Q: What does r2SCAN+rVV10 give for the 155Gd Mössbauer effect in C₆H₈GdNO₉S (P1̄, no. 2)?
A: The isomer shift against a source in SmPd3 (Gd) is 0.61 mm/s, the quadrupole coupling (Gd) is -2.45 mm/s, the field gradient Vzz (Gd) is -5.56 ×10²¹ V/m² and the field gradient's asymmetry (Gd) is 0.74.

Q: What does DFT (r2SCAN) give for Sn₂ScCsF₈ (P1̄, no. 2)?
A: The calculated least direct gap with spin-orbit coupling is 3.67 eV.